DFT results

transition-state theory on HSE06-D3(BJ)//r²SCAN+rVV10 run on amorphous Al2O3 film surface with an areal OH density of 7.2/nm², reaction C4H11O3Si* + H* → Si(nBu)(OH)3 at a full inhibitor layer of butyltrihydroxysilane (bound by Si(nBu)(OH)3 + OH* → SiC4H11O3* + H2O; 3.6 per nm²), 1.11 nm² periodic slab model (remark: r2SCAN+rVV10 missed its lab check on layers' densities and losses; one patch of a glass that a learned potential made; the slab has a lower form; with estimated vibrations) finished: Arrhenius activation energy of the forward reaction at 250 °C = 0.82 eV, log10 of the forward rate constant in s⁻¹ at 250 °C = 5.0, log k_b (base 10, backward reaction, s⁻¹) at 250 °C = 11.3, Arrhenius activation energy for product desorption into the gas phase at 250 °C = 1.97 eV, log10[k_des(product) (s⁻¹)] at 250 °C = 0.8
transition-state theory on HSE06-D3(BJ)//r²SCAN+rVV10 run on amorphous HfO2 with 6.7 OH per nm², reaction C3H9OSi* + H* → C3H10OSi at a full inhibitor layer of chlorotrimethylsilane (bound by SiMe3Cl + H* → SiC3H9* + HCl; 2.5 per nm²), 1.19 nm² cell (remark: r2SCAN+rVV10 missed its lab check on layers' densities and losses; one patch of a glass that a learned potential made) finished: Arrhenius activation energy of the forward reaction at 250 °C = 0.70 eV, log10 of the forward rate constant in s⁻¹ at 250 °C = 5.6, Arrhenius activation energy for product desorption into the gas phase at 250 °C = 1.45 eV, log10[k_des(product) (s⁻¹)] at 250 °C = 4.4